First-principles data

We ran LAK on r2SCAN geometries on Pmc21 MgZnO2 doped with 2.6×10^21 cm^-3 Zr on Mg sites (12.5% substitution) (ordered alloy, periodic neutral dopants, undoped r2SCAN lattice, site symmetry m, no SOC) (remark: not checked against measurements; the host is distorted throughout the cell; another form is close in energy, and other methods may prefer it) and found that its calculated mean energy of the lowest impurity band in the gap (above the valence band edge) is 0.11 eV, its calculated bottom of the lowest impurity band in the gap (above the valence band edge) is 0.03 eV, its calculated top of the lowest impurity band in the gap (above the valence band edge) is 0.17 eV, its filling of the lowest impurity band in the gap is 100 %, its share on Zr of the lowest impurity band in the gap is 0.0 % and its share on Zr's neighbors of the lowest impurity band in the gap is 3 %.